DFT results

| formula | space group | case | functional | work function φ [eV] |
|---|---|---|---|---|
| NiPZr$_{2}$(100) slab | P2$_{1}$/m | non-spin-polarized | r²SCAN | 4.05 |
| Heusler GaNi$_{2}$Ti(110) slab | - | non-spin-polarized | r²SCAN | 4.35 |
| IrRu$_{3}$(10$\bar{1}$0) slab | P6$_{3}$/mmc | - | r²SCAN | 4.88 |
| Pr2Pt3 | Cmce | (010) surface | r²SCAN | 3.95 |